We ran HSE06 hybrid DFT on Ba4Lu6O13 (space group Iba2) and found that its calculated least direct gap is 3.79 eV and its calculated band gap with spin-orbit coupling is 3.71 eV.
When Rb4Sr2ZrNbO7N (space group P1) is calculated with r2SCAN+rVV10, the calculated least direct gap is 3.15 eV.